Calculated properties

Task: estimate the r2SCAN+rVV10 result for C4H6N4O4 (P-1).
Answer: N 2p orbital occupancy per atom 3.2 and centre of gravity of the occupied N 2p states with respect to the top of the valence band -6.28 eV

Q: What does r2SCAN give for NbVS2 (Pnma)?
A: The PDOS(EF) of niobium 4d orbitals per eV per atom of Nb is 0.40, the PDOS(EF) of vanadium 3d orbitals per eV per atom of V is 0.35 and the PDOS(EF) of sulfur 3p orbitals per eV per atom of S is 0.024.

Q: What does r2SCAN give for BaNbF7 (P2_1/m)?
A: The elastic modulus c11 is 55.5 GPa, the elastic modulus c12 is 34.1 GPa, the elastic modulus c13 is 25.2 GPa, the elastic modulus c22 is 97.5 GPa, the elastic modulus c23 is 33.5 GPa and the elastic modulus c33 is 84.5 GPa.

Task: estimate the r2SCAN result for MgZrCoPt (F-43m).
Answer: plasma frequency 3.78 eV, RMS Fermi velocity 5.08 ×10⁵ m/s and resistivity–mean free path product (ρλ) 18.3 ×10⁻¹⁶ Ω m²

Task: estimate the r2SCAN+rVV10 result for AgSn3Te4 (P2/c).
Answer: formation enthalpy -0.2 eV atom⁻¹

Q: What does r2SCAN give for La2Ir2Al (Immm)?
A: The volume-specific absorption cross-section σ_abs/V of a small sphere in H₂O (400–700 nm) is 13 μm²/μm³ and the volume-specific absorption cross-section σ_abs/V of a small sphere in H₂O (700–1350 nm) is 6.0 μm²/μm³.

Q: What does r2SCAN give for Hg3ZrS2F6 (P-3m1)?
A: The average QTAIM charge of Hg is 0.83 e, the average QTAIM charge of Zr is 2.88 e, the average QTAIM charge of S is -0.37 e and the average QTAIM charge of F is -0.77 e.

Task: estimate the r2SCAN+U+rVV10 result for Fr2MnBr4 (P21/m).
Answer: conduction-band effective mass 0.36 mₑ